Q: What does r2SCAN meta-GGA give for a S substitutional on Br in zinc blende LiBr (on 1 of 27 sublattice sites)?
A: The cell parameter a is 5.840 Å, the average distance from the dopant site to its 4 nearest neighbors is 2.470 Å and the relative change in volume per atom is -0.401 %.

Q: What does r2SCAN meta-GGA give for a neutral Ga-on-Sn antisite in MgGaSnN₃ in Cc (36 atoms/cell)?
A: The mean outward NN displacement Δr around the defect is -0.091 Å and the displacement d_max of the most displaced host atom is 0.113 Å.